r2SCAN+rVV10 gives Cs4BiSbCl12 (space group No. 141) a principal component of the electric field gradient at the cesium site of -2.84 ×10²¹ V/m², a (Vxx − Vyy)/Vzz at the Cs site of 0.00, an absolute value of the nuclear quadrupole coupling constant of cesium of 0.235 MHz, a highest Cs NQR frequency of 0.050 MHz, a principal component of the electric field gradient at the bismuth site of -1.53 ×10²¹ V/m² and a (Vxx − Vyy)/Vzz at the Bi site of 0.00.

r2SCAN+rVV10 predicts that Ba2AuZn (space group R3m) has a principal component of the electric field gradient at the zinc site of 7.27 ×10²¹ V/m², a (Vxx − Vyy)/Vzz at the Zn site of 0.00, an absolute value of the nuclear quadrupole coupling constant of zinc of 21.4 MHz and a highest Zn NQR frequency of 6.43 MHz.

r2SCAN+rVV10 predicts that Cs2CeBi2Se6 (space group C2/m) has a principal component of the electric field gradient at the bismuth site of -4.80 ×10²¹ V/m², a (Vxx − Vyy)/Vzz at the Bi site of 0.45, an absolute value of the nuclear quadrupole coupling constant of bismuth of 49.0 MHz and a highest Bi NQR frequency of 8.03 MHz.

r2SCAN+U+rVV10 gives Cs2TlVI6 (space group C2/m) a principal component of the electric field gradient at the cesium site of -1.32 ×10²¹ V/m², a (Vxx − Vyy)/Vzz at the Cs site of 0.98, an absolute value of the nuclear quadrupole coupling constant of cesium of 0.109 MHz, a highest Cs NQR frequency of 0.021 MHz, a principal component of the electric field gradient at the thallium site of 2.22 ×10²¹ V/m² and a (Vxx − Vyy)/Vzz at the Tl site of 0.81.

r2SCAN+U gives ErCrTeO6 (space group No. 163) a principal component of the electric field gradient at the oxygen site of 9.76 ×10²¹ V/m², a (Vxx − Vyy)/Vzz at the O site of 0.74, an absolute value of the nuclear quadrupole coupling constant of oxygen of 6.04 MHz and a highest O NQR frequency of 1.67 MHz.

r2SCAN gives CaAg4ZnGa2 (space group No. 166) a principal component of the electric field gradient at the calcium site of -0.19 ×10²¹ V/m², a (Vxx − Vyy)/Vzz at the Ca site of 0.00, an absolute value of the nuclear quadrupole coupling constant of calcium of 0.191 MHz, a highest Ca NQR frequency of 0.041 MHz, a principal component of the electric field gradient at the zinc site of 0.56 ×10²¹ V/m² and a (Vxx − Vyy)/Vzz at the Zn site of 0.00.

r2SCAN predicts that ordered MgSe0.5S0.5 (space group No. 166) has a principal component of the electric field gradient at the sulfur site of -1.34 ×10²¹ V/m², a (Vxx − Vyy)/Vzz at the S site of 0.00, an absolute value of the nuclear quadrupole coupling constant of sulfur of 2.25 MHz and a highest S NQR frequency of 1.12 MHz.

r2SCAN+rVV10 gives CdC4N2H4Cl2 (space group No. 12) a principal component of the electric field gradient at the cadmium site of -3.56 ×10²¹ V/m², a (Vxx − Vyy)/Vzz at the Cd site of 0.21, a principal component of the electric field gradient at the carbon site of 3.31 ×10²¹ V/m², a (Vxx − Vyy)/Vzz at the C site of 0.79, a principal component of the electric field gradient at the nitrogen site of -8.24 ×10²¹ V/m² and a (Vxx − Vyy)/Vzz at the N site of 0.47.